Simulation summary

crystal & symmetry & case & method & remark & result & experiment \\
\hline
baddeleyite-type HfO$_{2}$ & - & cobalt in an interstitial position, net spin moment: 1 μB for charge -2, 0 μB for charge -3 & HSE06 & one charge is never the lowest (negative U); may be a broken-symmetry spin state & (2-/3-) triple acceptor level above the valence band 5.44 eV; (2-/3-) triple acceptor level below the conduction band 0.28 eV & - \\
ordered Hf$_{0.5}$Zr$_{0.5}$O$_{2}$ & Pc, monoclinic & hydrogen in an interstitial position, ordered alloy, lowest-energy configuration for each charge state & r2SCAN & not checked against measurements & (+/-) transition level above the valence band 3.19 eV; pressure coefficient of the energy separation from the VBM up to the (+1/-1) level 4 meV/GPa; d[E$_{C}$ − ε(+1/-1)]/dP 9 meV/GPa & - \\
sinoite (Si$_{2}$N$_{2}$O) & - & oxygen monovacancy, net spin moment: 1 μB for charge -1, 0 μB for charge -2 & DD-r2SCAN & - & (-/2-) double acceptor level above the valence band 7.33 eV; (-/2-) double acceptor level below the conduction band 0.72 eV & - \\
2H-WSe2 & P63/mmc & Au on W's site & r2SCAN+rVV10 with HSE06 band edges & spin-orbit coupling matters here, and is left out; less sure for a partly filled d or f shell & (+/0) donor level above the valence band 0.30 eV; (+/0) donor level below the conduction band 1.21 eV; (0/-) acceptor level above the valence band 0.89 eV; (0/-) acceptor level below the conduction band 0.62 eV & - \\
w-AlN & - & nitrogen monovacancy, net spin moment: 0 μB for charge +3, 1 μB for charge +2 & HISS & this method missed its lab check & (3+/2+) triple donor level above the valence band 1.33 eV; (3+/2+) triple donor level below the conduction band 5.28 eV & - \\
4H-SiC & - & tantalum-on-silicon substitution, at the 2a Wyckoff position with 4 C nearest neighbours, average distance 1.88 Å & DD-RSH-CAM & spin-orbit coupling matters here, and is left out; less sure for a partly filled d or f shell; a lower state may be missing & (+/0) donor level above the valence band 2.62 eV; (+/0) donor level below the conduction band 0.71 eV; (0/-) acceptor level above the valence band 3.21 eV; (0/-) acceptor level below the conduction band 0.13 eV & - \\
beta-Si$_{3}$N$_{4}$ & - & aluminum in an interstitial position & G0W0@r2SCAN + r2SCAN relaxation energies & a lower state may be missing; the guest may have taken a host atom's site; the host's gap may be too narrow; not converged with the cell's size; not checked against measurements & (+/0) donor level above the valence band 3.49 eV; (0/-) acceptor level above the valence band 4.48 eV; (-/3-) transition level above the valence band 5.44 eV & - \\
diamond cubic Si & - & titanium in an interstitial position & HSE06 & a lower state may be missing; less sure for a partly filled d or f shell; this method missed its lab check & (+/0) donor level above the valence band 0.96 eV; (+/0) donor level below the conduction band 0.18 eV & Si (Fd-3m): defect level above the valence band = 0.89 eV (for Ti, donor (0/+), interstitial), defect level below the conduction band = 0.27 eV (for Ti, donor (0/+), interstitial) \\
3R-MoS$_{2}$ & R3m, rhombohedral & arsenic-on-molybdenum substitution & HSE06 & a charge may not be stable; this method missed its lab check & (-/2-) double acceptor level above the valence band 1.31 eV; (-/2-) double acceptor level below the conduction band 0.02 eV & - \\
tetragonal BaTiO$_{3}$ & P4mm, tetragonal & aluminum-on-titanium substitution & DD-RSH-CAM & the perfect host is probably unstable at 0 K; this method missed its lab check & (+/-) transition level above the valence band 1.31 eV; (+/-) transition level below the conduction band 3.03 eV & - \\
β-Ga$_{2}$O$_{3}$ & - & vanadium-on-gallium substitution, 4i site, CN = 6 (O), mean d = 2.00 Å & DD-RSH-CAM & less sure for a partly filled d or f shell; a charge may not be stable; the host's gap may be too wide; this method missed its lab check & (0/-) acceptor level above the valence band 5.72 eV; (0/-) acceptor level below the conduction band 0.03 eV & - \\
V replacing S in isolated single-layer 2H-WS$_{2}$ & - & - & HSE06 & such values missed their lab check & (+/0) donor level above the valence band 0.57 eV; (+/0) donor level below the conduction band 1.80 eV; absolute (+1/0) transition level (vacuum level = 0) -5.55 eV; (0/-) acceptor level above the valence band 1.85 eV; (0/-) acceptor level below the conduction band 0.51 eV; absolute (0/-1) transition level (vacuum level = 0) -4.26 eV & - \\
polar orthorhombic ZrO$_{2}$ & - & gold in an interstitial position & G0W0@r2SCAN + r2SCAN relaxation energies & a lower state may be missing; spin-orbit coupling matters here, and is left out; less sure for a partly filled d or f shell; the carriers may be the host's own; the host's gap may be too narrow; the guest may have taken a host atom's site; not converged with the cell's size; not checked against measurements & (+/-) transition level above the valence band 3.25 eV & - \\
ordered Mg$_{0.5}$Zn$_{0.5}$O & Pmc2$_{1}$, orthorhombic & scandium-on-magnesium substitution, ordered alloy & HSE06 + a hydrogenic model with r2SCAN's band mass & less sure for a partly filled d or f shell; the host's gap may be too narrow; this method missed its lab check & (+/0) donor level above the valence band 3.78 eV; (+/0) donor level below the conduction band 0.08 eV & - \\
wurtzite ZnO & - & fluorine-on-oxygen substitution next to a copper-on-zinc substitution, most favourable atomic arrangement for each defect charge & HSE06 & not checked against measurements & (+/0) donor level above the valence band 2.13 eV; pressure coefficient of the energy separation from the VBM up to the (+1/0) level 1 meV/GPa; d[E$_{C}$ − ε(+1/0)]/dP 15 meV/GPa & - \\
ordered Ga$_{0.125}$Al$_{0.875}$N & Cm, monoclinic & tungsten in an interstitial position, ordered alloy & r2SCAN with HSE06 band edges & a lower state may be missing; spin-orbit coupling matters here, and is left out; less sure for a partly filled d or f shell; an unsure finite-size correction; the host's gap may be too narrow & (4+/3+) transition level above the valence band 1.31 eV; (4+/3+) transition level below the conduction band 3.92 eV; (3+/2+) triple donor level above the valence band 2.13 eV; (3+/2+) triple donor level below the conduction band 3.10 eV & - \\